Calculated properties

When SiGe2N4 [I-42d] ((001) in-plane biaxial strain of -1%) is calculated with PBEsol (remark: without LO-TO splitting), the top optical phonon is 901 cm⁻¹. We ran MACE-MPA-0 (machine-learned potential) on AlScBi2O6 [P4/mmm] (remark: without LO-TO splitting) and found that its top optical phonon is 700 cm⁻¹.